Simulation summary

| Compound | Symmetry | Case | Theory | Remark | Result |
|---|---|---|---|---|---|
| Ca₂NiAu₃Ga₄ | P-4m2, #115 | (100) plane strained biaxially by +1.2% | MACE-MPA-0 (machine-learned potential) | - | volume 20.2 Å³ per atom |
| VWMoMn | P4₂/mmc, #131 | - | MACE-MPA-0 (machine-learned potential) | - | elastic constant C44 92.10 GPa; Poisson's ratio (Hill average) 0.326; longitudinal speed of sound in a polycrystal 6.057 km/s; transverse speed of sound in a polycrystal 3.081 km/s; elastic Debye temperature 423.2 K |
| LiMn₃C | Pm-3m, #221 | - | GGA-PBEsol | - | lowest optical phonon at the zone centre (negative if imaginary) 142.1 cm⁻¹ |
| cubic perovskite thallium cadmium trifluoride | - | - | WC | - | theoretical smallest direct gap 4.140 eV |
| C₄H₁₀N₂O₄ | Pccn, #56 | under biaxial strain of +2% in the (010) plane, other dimensions fixed | r2SCAN+D3(BJ) | - | mean distance to the nearest neighbour 1.119 Å; shortest distance from O to its first shell of neighbours 1.247 Å; longest distance from O to its first shell of neighbours 1.266 Å |
| CGeSi₃ | C2/m, #12 | - | r²SCAN | - | mean distance from the C site to its 4 nearest neighbours 1.949 Å |
| MnNi₆In | P4/mmm, #123 | - | SevenNet-0 (machine-learned potential) | - | formation energy -0.06 eV per atom |
| Mg2ZrMnN4 | P2/m | on the lattice of Mg2ZrTiN4 | GGA-PBEsol | doubtful: the gap is so narrow that the bands may be crossed or inverted | theoretical band gap 0.11 eV |
| PdPt5 | C2/m | -2.25% uniaxial strain along [010], other dimensions held | r²SCAN | - | mean distance to the nearest neighbour 2.717 Å; shortest distance from Pt to its first shell of neighbours 2.717 Å; longest distance from Pt to its first shell of neighbours 2.796 Å |
| SnGeC₄ | P3m1, #156 | - | r²SCAN | - | density 5.959 g/cm³; mean distance to the nearest neighbour 1.823 Å; lattice constant a 2.723 Å; lattice constant c 20.77 Å; mean distance from the C site to its 4 nearest neighbours 1.817 Å |
| RuMn₂Al₃ | P4/mmm, #123 | - | optPBE-vdW | - | magnetic moment 0.72 μB per atom |
| Zr₃TiIn₂C₂ | P3m1, #156 | - | r2SCAN+rVV10 | - | formation energy -0.84 eV per atom |